Simulation summary

GaAlN₂ [P3m1], biaxial ε∥ = -2%, (0001) plane by PBE+SOC → computed energy band gap 3.0 eV
Mg₃ZnO₄ [C2/m] by HSEsol → computed energy band gap 5.0 eV
ZrMoN2 [P-3m1] by WC (remark: doubtful) → density of states within about 0.2 eV of the Fermi energy 0.324 states/eV per atom
Zr2TiSiO8 [I-4m2] by MACE-MPA-0 (machine-learned potential) → GH 71.29 GPa, E_VRH 190.6 GPa, elastic modulus C11 332.7 GPa, elastic modulus C12 71.88 GPa, elastic modulus C13 137.6 GPa, elastic modulus C33 424.1 GPa
lutetium tantalate [P2₁] by SevenNet-0+D3(BJ) (machine-learned potential) (remark: without LO-TO splitting) → top zone-centre optical mode 787 cm^-1
MoSi₂C₃ [P3m1] by PET-OMat-S (machine-learned potential) → V/N 11 A^3/atom
CaCu5-type LaCo₅, biaxial ε∥ = -2%, (0001) plane by CHGNet 0.3.0 (machine-learned potential) → ΔE vs. the undeformed cell 5.631 meV/atom, average in-plane normal stress (+ tensile, − compressive) -3.082 GPa
Na2RuO3 [C2/m] by PBEsol → average nearest-neighbor distance at the 6-coordinate Ru site 2.023 Å
AuTlMn₃O₈ [Cm] by vdW-DF-cx → net magnetic moment μ 0.6 μB/atom
Ge₅Si₉ [R3m], biaxial ε∥ = -1.5%, (101̄0) plane by PBE → cell length c 66.41 Å, D_calc 3.473 g/cm^3, average nearest-neighbour interatomic distance 2.369 Å, smallest first-neighbour distance of silicon 2.333 Å, longest Si–X distance (X = first-shell neighbor) 2.409 Å, εzz (z normal to the (101̄0) plane) 0.743 %
LaFeLu₂O₆ [Amm2] by CHGNet 0.3.0 (machine-learned potential) → V/N 13 A^3/atom
DyNiSb [F4̄3m] by HSE06 → net magnetic moment μ 1.7 μB/atom
CdZnC₂S₆ [R3̄] by r2SCAN+rVV10 → V/N 18 A^3/atom
ilmenite-type manganese metastannate, uniaxial [11̄00] strain of +1.5% by PBEsol → mean ε_trans -0.550 %
germanium carbide [R3̄m], at the lattice parameters of SiC by PET-OMat-S (machine-learned potential) → GH 171.6 GPa, E_VRH 411.7 GPa, elastic modulus C11 515.7 GPa, elastic modulus C12 166.2 GPa, elastic modulus C13 12.10 GPa, elastic modulus C33 646.0 GPa
Y2TaNbO8 [C2], -0.75% uniaxial strain along [001] by MACE-MPA-0 (machine-learned potential) → lowest zone-center optical phonon frequency (negative if imaginary) 112.2 cm^-1